{"compound": "Mg2TeS", "space_group": "I-42d", "method": "r2SCAN and r2SCAN+rVV10", "static dielectric constant κ": 7.1}
{"compound": "AlGaSrTe4", "space_group": "P4/nbm", "method": "r2SCAN and r2SCAN+rVV10", "static dielectric constant κ": 11.1}
{"compound": "Ni9O10", "space_group": "P-1", "method": "r2SCAN+U and HSE06", "static dielectric constant κ": 12.1}
{"compound": "KHCO3", "space_group": "P21/c", "method": "r2SCAN and r2SCAN+rVV10", "static dielectric constant κ": 4.7}
{"compound": "SrNi2Sn2O7", "space_group": "I4/mmm", "method": "r2SCAN+U and HSE06", "static dielectric constant κ": 25.5}
{"compound": "MnFeO4B", "space_group": "Pnma", "method": "r2SCAN+U and HSE06", "static dielectric constant κ": 15.2}
{"compound": "MoO3", "space_group": "P63", "experimental value": "MoO3 (Pnma): static permittivity = 17 (at 1 kHz)", "method": "DFT-r2SCAN", "static dielectric constant κ": 15.6}
{"compound": "Ba3Si6O9N4", "space_group": "P3", "method": "DFT-r2SCAN", "static dielectric constant κ": 8.8}
{"compound": "MoMg3O6", "space_group": "R-3", "method": "DFT-r2SCAN", "static dielectric constant κ": 27.1}
{"compound": "V4MgO8", "space_group": "C2", "method": "r2SCAN+U and HSE06", "static dielectric constant κ": 13.9}
{"compound": "Bi2Te2Se", "space_group": "P21/m", "method": "r2SCAN and r2SCAN+rVV10", "static dielectric constant κ": 101.0}
{"compound": "Ba3In2O5Cl2", "space_group": "I4/mmm", "method": "DFT-r2SCAN", "static dielectric constant κ": 24.2}
{"compound": "PbGe4O9 (lead tetragermanate)", "space_group": "C2", "method": "DFT-r2SCAN", "static dielectric constant κ": 14.1}
{"compound": "MgGeB2O6", "space_group": "R-3", "method": "DFT-r2SCAN", "static dielectric constant κ": 8.2}
{"compound": "Al6Sr2O11", "space_group": "Pnnm", "method": "DFT-r2SCAN", "static dielectric constant κ": 10.7}
{"compound": "C6H12MnN8O2", "space_group": "C2/c", "method": "r2SCAN+rVV10 and HSE06", "static dielectric constant κ": 4.4}
{"compound": "sarcopside ferrous phosphate", "space_group": "P21/c", "method": "r2SCAN+U and HSE06", "static dielectric constant κ": 7.2}
{"compound": "Na3B7O12", "space_group": "P-1", "method": "DFT-r2SCAN", "static dielectric constant κ": 5.0}
{"compound": "Rb2OHBr", "space_group": "P21/m", "method": "r2SCAN and r2SCAN+rVV10", "static dielectric constant κ": 5.5}
{"compound": "Ba2In2O5 (barium indate)", "space_group": "I-42m", "method": "DFT-r2SCAN", "static dielectric constant κ": 16.2}
{"compound": "Na3Ni(CO3)(PO4)", "space_group": "P21/m", "method": "r2SCAN+U and HSE06", "static dielectric constant κ": 6.3}
{"compound": "Bi2BaO6", "space_group": "P-31m", "method": "DFT-r2SCAN", "static dielectric constant κ": 11.4}
{"compound": "ZnInCrS4", "space_group": "Imma", "method": "r2SCAN and PBEsol+U", "static dielectric constant κ": 13.2}
{"compound": "hexagonal GaTe", "space_group": "P63/mmc", "experimental value": "GaTe (C2/m): static permittivity = 9.7 (along c)", "method": "r2SCAN and r2SCAN+rVV10", "static dielectric constant κ": 10.1}